formula  symmetry  case  theory  remark  result
ordered Si$_{0.5}$Sn$_{0.5}$  Cm  -  GGA-PBEsol  -  shortest Si nearest-neighbour distance 2.406 angstrom; maximum first-shell Si–neighbour separation r$_{max}$ 2.690 angstrom
LaSbSc2O6  R32  at 4 GPa  GGA-PBEsol  -  effective mass of electrons 0.43 m₀
YC$_{6}$  Pm-3m  -  rSCAN  -  DOS near E$_{F}$ (about ±0.2 eV) 0.283 states/eV per atom
CuBiBr$_{4}$  Cmmm  -  GGA-PBE  doubtful  V/N 32.2 Å³ per atom
Bi$_{2}$RuFeO$_{6}$  R3  -  MACE-MPA-0 (machine-learned potential)  not the ground state  lowest zone-center optical phonon frequency (negative if imaginary) 75.17 cm⁻¹
Mg$_{2}$CdCaSe$_{4}$  Cm  -  SCAN  doubtful  direction-averaged hole mass m$_{h}$ (harmonic mean) 1.526 m₀
WMo3S8  P-6m2  -  rVV10  -  effective mass of electrons 0.68 m₀
InBNAs  R3m  -  GGA-PBEsol  -  lattice parameter a 3.455 angstrom; unit cell dimension c 17.20 angstrom; D$_{calc}$ 6.014 g/cm^3; mean nearest-neighbour distance 1.834 angstrom
Sn$_{2}$GeC$_{2}$  Imm2  -  LDA  without LO-TO splitting  highest Γ-point phonon frequency 841 cm⁻¹
Hf4NbC5  R-3m  -  SevenNet-0 (machine-learned potential)  -  G$_{H}$ 146.8 GPa; Hill Young's modulus E$_{H}$ 371.1 GPa; C11 445.6 GPa; C12 152.7 GPa; C13 187.4 GPa; C33 414.7 GPa
ordered Sn$_{0.5}$Ge$_{0.5}$Si$_{2}$N$_{4}$  Pm  +3% equibiaxial strain in (001)  GGA-PBE  -  effective mass of electrons 0.37 m₀
CoAuCu$_{2}$Sn$_{4}$  P2/m  -3% equibiaxial strain in (001)  GGA-PBEsol  -  V/N 18.3 Å³ per atom
FeCo$_{2}$  P-6m2  P = 4 GPa  LDA  -  magnetic moment 0.51 μB per atom
FeCoPd  I4mm  -  LDA  -  DOS near E$_{F}$ (about ±0.2 eV) 0.933 states/eV per atom; Fermi-surface average of v$_{F}$ 2.806 10⁵ m/s; degree of spin polarisation around E$_{F}$ -63.43 %; maximum atom-resolved spin moment 2.766 Bohr magnetons
ordered InTe$_{0.25}$Se$_{0.5}$S$_{0.25}$  P3m1  P3m1-type order, 25% pairs of dissimilar atoms  PBE+D3(BJ)  -  theoretical bandgap energy 0.27 eV
scandium aluminate  -  two-dimensional structure  GGA-PBEsol  doubtful  CBM depth below vacuum 5.75 eV